DFT results

Within PBE, theta-aluminum oxide is found to have a ΔHf of -2.98 eV/atom. When Al2O3 (α, R-3c) is measured, the formation enthalpy is -1669.8 kJ/mol (298 K).
Sc4In3YN8 (Pm) (+1.6% biaxial strain in the (001) plane) was studied in HSE06, where its calculated band gap equals 2.10 eV.
Within PBE+D3, Ga2Al2B3As7 (I-4m2) (at 10 GPa) (remark: doubtful) is found to have a CBM effective mass of 0.64 m0.
orthorhombic TlBiCl4 (Cmmm, no. 65) was studied in GW (G₀W₀@PBE), where its calculated minimum direct band gap equals 3.084 eV.
Within PBE, monoclinic SnSi4C (Cm, no. 8) (-1.5% isotropic strain within the (010) plane) (remark: doubtful) is found to have a density of states within about 0.4 eV of the Fermi energy of 0.109 states/eV per atom.
HfZrO4 (I41/a) was studied in PBE, where its ΔHf equals -3.45 eV/atom.
tetragonal Mg4CuO5 (I4/mmm, no. 139) (-1% isotropic strain within the (001) plane) was studied in PBEsol, where its density of states within about 0.2 eV of the Fermi energy equals 0.299 states/eV per atom, its strain energy equals 1.809 meV/atom and its average in-plane stress (tensile positive) equals -3.245 GPa.
An ultrathin sheet of BiTaSe4 (uniaxially strained in-plane by +1%, normal to a shortest lattice vector) was studied in PBEsol, where its workfunction equals 5.64 eV.